First-principles data

Ag3Ba2LiSb4 (No. 115)
functional: r2SCAN+rVV10
reflectance dip wavelength: 670 nm
dip reflectance: 28 %

Ba2Ag3InGe4 (P-4m2)
functional: r2SCAN meta-GGA
reflectance dip wavelength: 670 nm
dip reflectance: 43 %

AgLa2Sb4 (No. 115)
functional: r2SCAN+rVV10
reflectance dip wavelength: 570 nm
dip reflectance: 35 %

Gd2PtAl6Si4 (R-3m)
functional: r2SCAN meta-GGA
reflectance dip wavelength: 480 nm
dip reflectance: 46 %

Au2RuY3 (No. 123)
functional: r2SCAN meta-GGA
reflectance dip wavelength: 410 nm
dip reflectance: 31 %

SnSc6Te5 (No. 12)
functional: r2SCAN+rVV10
reflectance dip wavelength: 400 nm
dip reflectance: 26 %

In4Pd4Sc3 (No. 71)
functional: r2SCAN meta-GGA
reflectance dip wavelength: 450 nm
dip reflectance: 45 %

Al2Ag2Y (No. 139)
functional: r2SCAN meta-GGA
reflectance dip wavelength: 580 nm
dip reflectance: 46 %

Au6Zn8In (R-3)
functional: r2SCAN meta-GGA
reflectance dip wavelength: 510 nm
dip reflectance: 60 %

Sc6P2S3 (C2/m)
functional: r2SCAN meta-GGA
reflectance dip wavelength: 470 nm
dip reflectance: 25 %

NiCoTi2 (No. 123)
functional: r2SCAN meta-GGA
reflectance dip wavelength: 560 nm
dip reflectance: 41 %

Bi4SnIn6 (No. 187)
functional: r2SCAN+rVV10
reflectance dip wavelength: 610 nm
dip reflectance: 73 %